{"formula": "slab model of the orthorhombic Pca21 HfO2 (111) surface (free-standing, 3 cation layers)", "case": "polar axis ∥ c, H2O adsorbed on both sides (4 per side per 45 Å² cell), the positive side losing 1 H⁺ per cell to the negative side", "xc": "r2SCAN+rVV10", "remark": "not checked against measurements", "surface stress along the cell's 7.11 Å edge (positive if tensile) [N/m]": 0.62, "surface stress perpendicular to the cell's 7.11 Å edge (positive if tensile) [N/m]": 0.74, "magnitude of the shear surface stress along the cell's 7.11 Å edge [N/m]": 0.01}